Calculated properties

We ran r2SCAN on the Σ53 (6-41)[11-2] symmetric tilt grain boundary in diamond-cubic Si (remark: not checked against measurements; may depend on the cell's size) and found that its ideal work of separation referenced to relaxed pristine surfaces is 2.82 J/m^2.

When the oxidation of the Si–Si bond in the silicon cluster model SiH2(OH)–SiH2OH by aqueous peracetic acid (3 more waters included explicitly, 1 mol dm⁻³ etchant, oxidation proceeds stepwise) is calculated with ωB97M-V/SMD//B3LYP-D4 (remark: this method missed its lab check), the Δ‡G at 25 °C (greatest increase from the reactants or any preceding local minimum) is 73.5 kJ mol⁻¹, the per-bond log10 TST rate (rate in s⁻¹) for 1 M etchant at T = 25 °C is -0.1 and the log_10 of the per-bond second-order Eyring rate constant (M⁻¹ s⁻¹) at 25 °C in the dilute limit is -0.1.

We ran B2GP-PLYP-D3(BJ)//ωB97X-D3(BJ) on the gas-phase dissociative ionization e⁻ + GeCl2(OiPr) → GeCl(OiPr) + Cl⁺ + 2 e⁻ (remark: not checked against measurements) and found that its thermochemical onset at 0 K is 14.71 eV.

We ran r2SCAN on a free-standing 0.73 nm thick (100) film of RuSi in Pm-3m (5 atomic layers, both faces Si-terminated) (remark: magnetic here, unlike the bulk, perhaps spuriously) and found that its maximum atomic magnetic moment is 0.17 μB, its min. on-site moment μ_min (negative if antiparallel to μ_max) is 0.00 μB and its signed sum of atomic magnetic moments in the 5-atom cell is 0.66 μB.

We ran HSE06 on a hafnium vacancy defect in ferroelectric orthorhombic HfO2 (μ_tot(q = -2) = 0 μB, μ_tot(q = -3) = 1 μB, q = -2 in a metastable atomic configuration) (remark: one charge is never the lowest (negative U)) and found that its charge-state transition level (2-/3-) referenced to the VBM is 1.67 eV and its charge-state transition level (2-/3-) under the CBM is 4.42 eV.

When the gas-phase dissociation Mo(EtCp)(CO)⁺ → Mo(EtCp)⁺ (rearranged) + CO is calculated with ωB97M-V//ωB97X-D3(BJ) (remark: not checked against measurements; far from the other functionals), the dissociation energy (T = 0 K) is 1.48 eV.

When interstitial O in a-InGaZnO4 cooled at a rate of 3 K ps⁻¹ (at a site where it rests at charge 0 as a peroxide ion, with O bonded to Ga at 2.04 Å, Zn at 2.13 Å, In at 2.27 Å, and O bonded to In at 2.16 Å, In at 2.20 Å, Fermi level at the conduction band minimum, against ½O2) is calculated with HISS (remark: a learned potential made the glass; not checked against measurements, and a related check on crystals missed; a single hole may be bound too weakly; one site in one model), the energy of formation for charge state -1 is 0.12 eV.

We ran transition-state theory with Eckart tunneling on PW6B95-D3(BJ)//ωB97X-D3(BJ) on the gas-phase formation of Ti(CH3)Br3 and Al(CH3)2Br from TiBr4 and Al(CH3)3 via ligand exchange (remark: not checked against measurements; overstated, as the saddle lies below the reactants) and found that its log10 of the high-pressure-limit rate constant (cm³ molecule⁻¹ s⁻¹) at 100 °C is -13.6, its log10 of the high-pressure-limit rate constant (cm³ molecule⁻¹ s⁻¹) at 200 °C is -13.8, its log10 of the high-pressure-limit rate constant (cm³ molecule⁻¹ s⁻¹) at 300 °C is -13.9 and its log10 of the high-pressure-limit rate constant (cm³ molecule⁻¹ s⁻¹) at 400 °C is -14.0.

When Zr substituting for Mo in free-standing monolayer 2H-MoSe2 is calculated with r2SCAN+rVV10+SOC (remark: such values missed their lab check), the charge-state transition level (+/0) referenced to the VBM is -0.25 eV, the charge-state transition level (+/0) under the CBM is 1.71 eV, the charge-state transition energy E(+1/0) on the absolute vacuum scale is -5.73 eV, the charge-state transition level (0/-) referenced to the VBM is 0.52 eV, the charge-state transition level (0/-) under the CBM is 0.95 eV and the charge-state transition energy E(0/-1) on the absolute vacuum scale is -4.96 eV.

When the gas-phase reaction CH3C(CH2)CH3 → CH3CCH2 + CH3 is calculated with r2SCAN-D4//PBE0-D3(BJ) (remark: not checked against measurements), the 298 K enthalpy of reaction is 377.0 kJ mol⁻¹.

We ran r2SCAN on an O atom (bonded to 4 In; 3.79 Å from the defect) at an O vacancy holding two H (charge 0; as two H on metals; the missing O was bonded to 4 In; nearest metals In at 1.8 Å, In at 2.4 Å, In at 2.5 Å, In at 3.1 Å and In at 3.7 Å) in non-crystalline In2O3 (remark: not checked against measurements; a learned potential made the glass; with the core hole its sign may differ) and found that its initial-state O 1s core-level binding energy shift relative to the O average in the defect-free film is -0.33 eV and its initial-state ΔBE(O 1s) vs. the same atom without the defect is -0.07 eV.

We ran r2SCAN-D4/SMD//B3LYP-D4 with 12 explicit outer waters on the aqueous equilibrium [Pb(NH2OH)(H2O)5]²⁺ ⇌ [Pb(NH2OH)(OH)(H2O)2]⁺ + 2 H2O + H⁺ (ligand, in any protonation state: hydroxylamine) (remark: the same calculation in ωB97M-V/SMD missed its lab check; the method's mean absolute error on like measurements is 2.6 log units) and found that its acid dissociation exponent at 25 °C is 6.4.